Simulation summary

Formula  System  Theory  Remark  Result
Sb adsorbed on free-standing monolayer 1T-HfSe2  -  DFT-HSE06  such values missed their lab check  trap level Et − Ev (+/2+) 0.23 eV; trap depth Ec − Et (+/2+) 1.13 eV; (+2/+1) charge transition level relative to the vacuum level -5.90 eV; trap level Et − Ev (0/+) 0.87 eV; donor ionization energy (0/+) 0.49 eV; (+1/0) charge transition level relative to the vacuum level -5.26 eV
clean NiAl(110)  O atom (bonded to H and C) of intact adsorbed EtCOOH, coverage 1.08 × 10¹⁴ cm⁻²  RPBE ΔSCF on r2SCAN+rVV10 geometries  not checked against measurements  core-level O 1s binding-energy shift (relative to O bonded to H and C in gaseous EtCOOH, after adding the adsorbate-free surface's work function) -1.70 eV
Al-doped tetragonal (P42/nmc) HfO2 with Al on 6.25% of cation sites and compensating vacancies on 1.56% of O sites  cell and ions relaxed to zero stress, single Hf30Al2O63 SQS cell  DFT (LDA)  not checked against measurements; the tetragonal cell is distorted, and is tetragonal only on average  mean optical dielectric constant 5.04
an O vacancy with added N near the interface of amorphous Al2O3 on amorphous InGaZn4O7  0.2 Å into the amorphous InGaZn4O7 from interface 2  DFT-r2SCAN  one site in one model; shallow levels aren't counted; includes a wider rearrangement of the stack  thermodynamically stable charge state with EF at the valence band maximum of amorphous InGaZn4O7 3 e; stable charge state at the CBM of amorphous InGaZn4O7 -1 e